DFT results

Ir(111), with a quarter layer of O in fcc hollows (2×2), band of the scissor of CH2 bonded to two C (the lower in wavenumber of 2 such; one mode per cell) at the reacting site after the step Ru(EtCp)2 → C14H17Ru* + H* (Ru(EtCp)2 dissociates at a C-H bond of an ethyl's CH3), 1.0 nm² cell by DFT-PBEsol (remark: not checked against measurements; the product may have lower forms) → infrared intensity (per cell, field normal to the surface) 0.0 km/mol
clean Si(001)-2×1, band of the rock of GeH3 bonded to Ge (2 modes per cell) at the reacting site after the step GeH4(g) → GeH3* + H* (at neighbouring atoms of two dimers in one row (bare Si and bare Ge)), 2.4 nm² cell by rev-vdW-DF2 (remark: not checked against measurements; the product may have lower forms) → infrared intensity (per cell, field normal to the surface) 0.6 km/mol
(101) surface of α-cristobalite SiO2 with 4.9 Q³ silanols/nm², band of the bend of OH bonded to Si (mixed with the Si-O stretch of OH bonded to Si; motion of the slab's own bonds; the higher in wavenumber of 2 such; 2 modes per cell) at the reacting site after the step O-SiMe3* + AlCl3 → O-AlCl2* + SiMe3Cl (earlier: SiMe3(NMe2) binds at O-H and loses NMe2 as HNMe2), 1.6 nm² cell by DFT-PBEsol (remark: not checked against measurements; the product may have lower forms) → infrared intensity (per cell, field normal to the surface) 5.0 km/mol
bare Ru(0001), band of the Ti-Cl stretch of Cl bonded to Ti (one mode per cell) at the reacting site before the step TiCl3* → TiCl2* + Cl* (earlier: TiCl4 dissociates at its bond to Cl), 1.0 nm² cell by r2SCAN+rVV10 (remark: not checked against measurements) → infrared intensity (per cell, field normal to the surface) 31 km/mol
Mo(110)-(2×1)-O surface, 0.5 ML O in threefold hollows, band of the symmetric Mo-N stretch of NH bonded to two Mo and N (mixed with the skeletal bend at NH bonded to two Mo and N; one mode per cell) at the reacting site after the step N2H4 → NHNH2* + H* (N2H4 dissociates at a bond to H), 1.1 nm² cell by rev-vdW-DF2 (remark: not checked against measurements; the product may have lower forms) → infrared intensity (per cell, field normal to the surface) 0.8 km/mol
hydroxylated α-Al2O3(0001), with 15.3 bridging OH per nm², band of the symmetric C-H stretch of CH2 bonded to C and Ru (2 modes per cell) at the reacting site after the step Ru(dmbd)(CO)3 → Ru(dmbd)(CO)2* + CO (dmbd = 2,3-dimethylbutadiene), 1.4 nm² cell by r2SCAN+rVV10 (remark: not checked against measurements; the product may have lower forms) → infrared intensity (per cell, field normal to the surface) 1.8 km/mol
hydroxylated m-ZrO2(-111) surface at a bridging OH coverage of 4.5 nm⁻², band of the bend of OH bonded to two Zr (the higher in wavenumber of 2 such; one mode per cell) at the reacting site before the step O-HfCl3* + H2O → O-HfCl2(OH)* + HCl (earlier: HfCl4 binds at O-H and loses Cl as HCl), 1.3 nm² cell by r2SCAN+rVV10 (remark: not checked against measurements) → infrared intensity (per cell, field normal to the surface) 0.2 km/mol
β-Si3N4(10-10) with NH2 and NH coverages of 4.5 and 4.5 nm⁻², band of the antisymmetric N-H stretch of NH2 bonded to Si (2 modes per cell) at the reacting site after the step N-H* + HfCl4 → N-HfCl3* + HCl, 1.3 nm² cell by rev-vdW-DF2 (remark: not checked against measurements; the product may have lower forms) → infrared intensity (per cell, field normal to the surface) 0.0 km/mol
amorphous HfO2 with 6.7 OH/nm², band of the bend of OH bonded to two Hf (the highest in wavenumber of 4 such; one mode per cell) at the reacting site after the step O-H* + MoO2Cl2 → O-MoO2Cl* + HCl, 1.2 nm² cell by DFT-PBEsol (remark: not checked against measurements; one small patch, and a learned potential made the glass; the product may have lower forms) → infrared intensity (per cell, field normal to the surface) 14 km/mol
amorphous InGaZnO4 with 6.9 OH/nm², band of the bend of OH bonded to Ga and In (the highest in wavenumber of 4 such; one mode per cell) at the reacting site after the step O-H* + O-WF5* → (O)2WF4* + HF (earlier: WF6 binds at O-H and loses F as HF), 1.2 nm² cell by DFT-PBEsol (remark: not checked against measurements; one small patch, and a learned potential made the glass; the product may have lower forms; rough, from few k-points) → infrared intensity (per cell, summed over both in-plane directions) 120 km/mol
pristine Al(111) slab, band of the Al-Cl stretch of Cl bonded to Al and Mo (2 modes per cell) at the reacting site after the step MoCl5 → MoCl4* + Cl*, 1.1 nm² cell by r2SCAN+rVV10 (remark: not checked against measurements; the product may have lower forms) → infrared intensity (per cell, field normal to the surface) 9.4 km/mol
hydroxylated hexagonal La2O3(0001) surface with 10.0 OH/nm², band of the O-H stretch of hydrogen-bonded OH bonded to Hf and two La (one mode per cell) at the reacting site before the step O-H* + O-HfCl3* → (O)2HfCl2* + HCl (earlier: HfCl4 binds at O-H and loses Cl as HCl), 1.2 nm² cell by r2SCAN+rVV10 (remark: not checked against measurements; one of several forms of this termination) → infrared intensity (per cell, field normal to the surface) 0.0 km/mol
W(110)-(2×1)-O surface, 0.5 ML O in threefold hollows, band of the symmetric N-C stretch of CH3 bonded to N (one mode per cell) at the reacting site after the step SiMe3(NMe2) → SiMe3* + NMe2*, 1.1 nm² cell by rev-vdW-DF2 (remark: not checked against measurements; the product may have lower forms) → infrared intensity (per cell, field normal to the surface) 12 km/mol